a Co1 Fe3 Ni6(010) slab [P2_1/m, No. 11] (6.0 Å film) was studied in HSE06, where its density of states within about 0.2 eV of the Fermi level equals 0.217 states/eV per atom, its spin polarisation near the Fermi level equals 27.58 % and its largest spin moment on one atom equals 3.420 μB.

Se substituting for As (Se_As) (next to 3 Al and 1 Ga) in Al5 As3 Ga1 Sb3 [P3m1, No. 156] (1 in 12) was studied in PBEsol (remark: doubtful), where its substitution energy equals 0.04 eV.

Within PBEsol, a Mo3 Ta4(0001) slab [R-3m, No. 166] (6.5 Å film) is found to have a work function of 3.78 eV.

Sb substituting for Ge (Sb_Ge) (site 3 of 3) in ordered Ge0.625Si0.375 [P-4m2, No. 115] (1 in 20) was studied in r2SCAN, where its substitution energy equals 1.06 eV.

Ba1 Rh6 Si4 [P-6m2, No. 187] was studied in PET-OMat-S (machine-learned potential), where its formation energy equals -0.77 eV/atom.

Within HSE06, neutral antisite Sn on the Te sublattice (Sn_Te) (7-fold site) in Ba1 Cs2 Sn2 Te4 [C2/m, No. 12] (27-atom cell) is found to have a calculated widest gap near the Fermi level of 0.825 eV, a calculated gap between filled and empty levels of 0.825 eV, a net spin moment of the cell of 2 μB and a largest spin moment on one atom of 0.654 μB.

a Ba1 F6 Os1(11-20) slab [R-3m, No. 166] (11.3 Å film) was studied in SevenNet-l3i5+D3(BJ) (machine-learned potential), where its surface energy equals 0.36 J/m2.

a Be1 Hg1 S2(100) slab [Pmn2_1, No. 31] (3.7 Å film) was studied in HSE06, where its mean distance to the nearest neighbour equals 2.128 Å, its distance between the film's outermost nuclei equals 2.323 Å and its shortest distance between two atoms equals 2.009 Å.

Within PBEsol+DMFT, Fe2ZrO5 [Cmcm] is found to have a largest lasting moment of a d shell in the paramagnet of 4.716 μB and a largest instantaneous moment of a d shell of 4.742 μB.

Neutral antisite Al on the P sublattice (Al_P) (site 2 of 4) in ordered AlP0.5As0.5 [R3m, No. 160] (48-atom cell) was studied in PBE0 (remark: doubtful: the moment doesn't fit the electron count, so bands are partly filled on this k-mesh), where its calculated widest gap near the Fermi level equals 0.590 eV, its calculated gap between filled and empty levels equals 0.000 eV, its net spin moment of the cell equals 1 μB and its largest spin moment on one atom equals 0.107 μB.

a Mn1 P2 Ti6(10-10) slab [P-62m, No. 189] (5.9 Å film) was studied in HSE06, where its calculated band gap equals 0.00 eV.

Within HSE06, the (10-10) surface of Sc4Ni2ZnGa [R-3m] (3.9 Å film) is found to have a density of states within about 0.2 eV of the Fermi level of 0.744 states/eV per atom.

A neutral S vacancy (site 4 of 4) in KLaGeS4 [P21] (28-atom cell, from the pure elements) was studied in HSE06 (remark: doubtful: it includes the strain energy of another functional's geometry), where its formation energy equals 1.96 eV.

Within r2SCAN, HgMnO3 [R-3] is found to have a largest spin moment on one atom of 2.614 μB.

Fe substituting for Ir (Fe_Ir) in Cu3Au-type VIr3 (4.17% Fe) was studied in HSE06, where its density of states within about 0.4 eV of the Fermi level equals 0.346 states/eV per atom.

Within HSE06, a Nb1 Pd2(010) slab [Immm, No. 71] (11.7 Å film) (remark: doubtful: it includes the strain energy of another functional's geometry) is found to have a surface energy of 2.43 J/m2.

Neutral Al at an interstitial site (Al_i) in orthorhombic dicadmium stannate (28-atom cell, from the pure elements) was studied in MACE-MPA-0 (machine-learned potential), where its formation energy equals 0.22 eV.

Within r2SCAN, NaRhSe2 [R-3m] is found to have an electron effective mass of 0.31 m_e.

Zr substituting for vanadium (Zr_V) in Al1 Fe4 Si2 V1 [R-3m, No. 166] (1 in 4) was studied in r2SCAN, where its substitution energy equals 1.37 eV.

Bi1 Sb1 Sc3 Te1 [C2, No. 5] was studied in MACE-MPA-0 (machine-learned potential), where its bulk modulus equals 61 GPa.

Sb substituting for S (Sb_S) (next to 3 Mo) in Mo1 S1 Se3 Ta1 [P3m1, No. 156] (1 in 6) was studied in rVV10, where its density of states within about 0.4 eV of the Fermi level equals 0.519 states/eV per atom.

Zn5S2SeTe2 [I-4m2] was studied in PBEsol, where its electron effective mass equals 0.11 m_e.

Within r2SCAN+SOC, W substituting for Ta (W_Ta) (site 4 of 5) in C3 Nb1 Ta5 [P3m1, No. 156] (1 in 20) is found to have a density of states within about 0.4 eV of the Fermi level of 0.260 states/eV per atom.

The (110) surface of BaSr2CrF8 [P-1] (7.1 Å film) was studied in HISS, where its largest spin moment on one atom equals 3.310 μB.

Within PBEsol, neutral antisite Si on the Sn sublattice (Si_Sn) (next to 3 Ge and 1 Si) in Ge1 Si4 Sn1 [P3m1, No. 156] (36-atom cell, from the pure elements) is found to have a formation energy of -0.50 eV.

The (100) surface of SrRhGa3 [I4mm] (10.8 Å film) was studied in HSE06, where its calculated band gap equals 0.00 eV.

In5 Ni1 Pd6 [Immm, No. 71] was studied in BEEF-vdW, where its calculated band gap equals 0.00 eV.

Within PET-OMat-S (machine-learned potential), Ge9 Pd25 [P-3, No. 147] is found to have a formation energy of -0.46 eV/atom.

Within HSE06, Mo substituting for Ge (Mo_Ge) in L12 Ni3Ge [Pm-3m, No. 221] (25% Mo) is found to have a density of states within about 0.4 eV of the Fermi level of 0.391 states/eV per atom.

Within r2SCAN, Ta substituting for Zn (Ta_Zn) in LiNbO3-type zinc metatitanate (1 in 8) is found to have a lattice constant a of 5.125 Å, a lattice constant c of 13.84 Å, a mean distance from the doped site to its 6 nearest neighbours of 2.007 Å and a change in volume per atom of 1.896 %.

Ag substituting for Mg (Ag_Mg) in Ba1 Mg1 Zn2 [R-3m, No. 166] (25% Ag) was studied in r2SCAN, where its density of states within about 0.4 eV of the Fermi level equals 0.636 states/eV per atom.

Within r2SCAN, Sc substituting for Ti (Sc_Ti) (site 1 of 2) in C6 Nb1 Si3 Ti2 [P3m1, No. 156] (1 in 6) is found to have a density of states within about 0.4 eV of the Fermi level of 0.178 states/eV per atom.